| Crystal | Space group | Case | Theory | Remark | Result |
|---|---|---|---|---|---|
| CuAuAl2O4 | P-6m2 | 1 + 1 superlattice | WC | - | heat of formation -2.01 eV per atom |
| HfZr₃GeSi | C2 | - | rev-vdW-DF2 | - | average volume per atom 19.5 A^3/atom |
| SiGe | Amm2 | +4.5% shear deformation between [100] and [001] | r2SCAN | - | lowest optical phonon frequency at Γ (imaginary shown as negative) 75.59 1/cm |
| Pd₄Se₃S₅ | P3m1 | - | r²SCAN+D3(BJ) | - | lattice parameter a 7.258 Å; unit-cell parameter c 4.789 Å; volumetric mass density 6.255 g/cm3; average distance from each atom to its closest neighbor 2.420 Å |
| Ba2AlInO5 | Fmm2 | - | r²SCAN+D3(BJ) | - | average electron effective mass 0.49 m0 |
| ScPt2Zn2Ga2 | R-3m | - | PET-MAD-S 1.6 (machine-learned potential) | without LO-TO splitting | maximum zone-center phonon frequency (no LO-TO splitting) 250 1/cm |
| Ca₂Pt₃Au | R-3m | - | r²SCAN+rVV10 | - | D(E) averaged from about 0.2 eV below to about 0.2 eV above E_F 0.561 states/eV per atom |
| LaPt2In2B | P4/mmm | - | HSE06 | - | calculated E_g 0.00 eV |
| VGaF₃ | Pm-3m | - | TPSSh | - | magnetic moment per atom 0.00 μB per atom |
| CaPb2SnTe4 | P2/m | -1.2% uniaxial strain along [001] | WC | - | calculated E_g 0.43 eV |
| NaBaSb | F-43m | - | r2SCAN | - | heat of formation -0.99 eV per atom |
| ZnCuIr4Sn4 | C2/m | - | PBEsol | - | incompressibility 164 GPa |
| CaSiTeO₆ | P-6c2 | - | r2SCAN | - | harmonic mean of the directional hole effective masses 2.692 m0 |
| HfTaMo₂ | Fm-3m | - | r2SCAN | - | heat of formation -0.06 eV per atom |
| CaMg₆La | P-6m2 | - | PET-OMat-S (machine-learned potential) | - | modulus of rigidity (Hill average) 14.40 GPa; E_VRH 37.58 GPa; elastic stiffness constant C11 49.61 GPa; elastic stiffness constant C12 28.96 GPa; elastic stiffness constant C13 15.99 GPa; elastic stiffness constant C33 67.84 GPa |
| Al₂Se₅ | I4/m | in the In₂Se₅ lattice | r2SCAN | - | average distance from each atom to its closest neighbor 2.506 Å; ⟨d⟩ from the Al site to its 4 NNs 2.478 Å |
| WN₂ | Fd-3m | +1.2% (001) biaxial strain | PBEsol | - | elastic strain energy 2.225 meV per atom; average in-plane stress (σ_xx + σ_yy)/2 (tensile > 0) 1.193 GPa |
| Ca₃Al | Pm-3m | - | vdW-DF3-opt1 | doubtful | D(E) averaged from about 0.2 eV below to about 0.2 eV above E_F 1.452 states/eV per atom |
| In₂Al₂PSb₃ | Pmm2 | - | PBEsol | - | modulus of rigidity (Hill average) 26.54 GPa; E_VRH 68.26 GPa; frequency of the highest optical mode at Γ in the computed cell 384.1 1/cm; Voigt-Reuss-Hill Poisson ratio ν_VRH 0.286; empirically predicted hardness H_V 4.007 GPa; polycrystalline longitudinal sound velocity 4.288 km/s |
| BaSrCdF₆ | Imm2 | - | evGW0@r²SCAN | - | calculated minimum direct energy gap 8.551 eV |
| Mg₂CuGaTe₄ | I-42m | - | BEEF-vdW | - | average electron effective mass 0.12 m0 |
| TiPd₇ | Fm-3m | - | HSE06 | - | heat of formation -0.41 eV per atom |
| LaRh₂B₂N | I4/mmm | - | r2SCAN | - | average volume per atom 12.6 A^3/atom |
| B₂PAs | I-42d | -3% uniaxial deformation along [110] | r²SCAN+D3(BJ) | - | elastic strain energy 13.62 meV per atom; applied uniaxial stress (σ > 0 for tension) -11.96 GPa |